Computed values

Ge2CO6 (C2), +1.5% shear strain between [010] and [100]
functional: PBEsol
electron effective mass m*: 0.52 m_e

HfSiC2 (P3m1)
functional: PBE
electron effective mass m*: 0.60 m_e